Calculations on AuCu<sub>5</sub>Co<sub>4</sub>Hf<sub>6</sub> (Amm2) with r2SCAN+rVV10 (remark: doubtful: it includes the strain energy of another functional's geometry) yield an energy of mixing from Hf3Co2Au3 and Hf3Co2Cu3 in the P-62m structure of -3.526 meV/atom.